We ran DFT-r2SCAN on WCr22C6 (Fm-3m) and found that its incompressibility is 104 GPa.